Calculated properties

Mg3V2O8 [R-3m] | r²SCAN | modulus of rigidity (G): 71 GPa | Young modulus: 179 GPa
AlB2-type TaB2 [P6/mmm] | r²SCAN | Allen-Dynes logarithmic average frequency ω_ln calculated with the r2SCAN functional: 19.4 meV | r2SCAN London penetration depth λ_L in the clean limit: 31 nm | r2SCAN superconducting coherence length in the clean limit: 39 nm | superconducting gap variation over the Fermi surface (r2SCAN): 48 % | λ⟨ω²⟩ (r2SCAN): 1675 meV²
tetragonal V5C4 [I4/m, tetragonal] | GGA-PBEsol | ρ: 5.83 g/cm³ | formation energy with respect to competing phases: 38 meV/atom | DOS at the Fermi level: 0.64 per eV per atom
trigonal BiIn3Te2 [P-3m1, trigonal], (01-12) surface plane | r²SCAN+rVV10 | surface energy: 0.39 J/m²
La3In2Ga3O12 [Ia-3d] | HSE | computed direct band gap: 4.55 eV
LiVO3 [R-3] | DD-r²SCANH | DD-r2SCANH minimum direct gap minus fundamental gap: 0.02 eV
Hf2BBi [P63/mmc] | r²SCAN+rVV10 | ρ: 12.60 g/cm³ | formation energy with respect to competing phases: -15 meV/atom | cohesive energy (E_coh): 6.16 eV/atom | DOS at the Fermi level: 0.46 per eV per atom
LiAg2PO4 [Pmn21] | HSE | enthalpy of formation: -1.59 eV/atom